Computed values

At the one-shot HSE06 on r2SCAN+rVV10 orbitals and geometries level, a freestanding (011)-oriented ZrO₂ thin film 4 cation layers thick, cut from the ferroelectric orthorhombic Pca2_1 phase (polarization along c, 1 OH⁻ adsorbed on the positive surface and 1 H⁺ on the negative surface per 38 Å² cell) (remark: not checked against measurements; sensitive to the arrangement of H; the k-mesh can miss a band edge) shows an electron affinity from the bulk CBM at the positive polar surface of 2.30 eV and a χ (bulk CBM, P⁻ surface) of 1.26 eV.